Simulation summary

With r2SCAN+rVV10, we obtain for GePbSe$_2$Sn$_2$Te$_2$ (space group Pm, no. 6) (-1.6% biaxial strain parallel to (001)) a V/N of 28.5 Å³/atom. Calculations on BaSrZn2Ge2 (space group P-3m1) with DFT (PBEsol) yield a bulk modulus B of 49 GPa. With SevenNet-l3i5 (machine-learned potential), we obtain for BeHgMg$_2$S$_4$ (space group R3m, no. 160) a Hill-averaged shear modulus G$_H$ of 16.37 GPa, a Hill-averaged Young's modulus of 44.77 GPa, a C11 of 73.95 GPa, a C12 of 45.94 GPa, a C13 of 39.59 GPa and a C33 of 115.8 GPa. With mBEEF, we obtain for In$_3$Mg$_3$PtRh$_2$ (space group P$\bar{6}$2m, no. 189) a density of states N(E) averaged over approximately E$_F$ ± 0.2 eV of 0.425 states/eV per atom.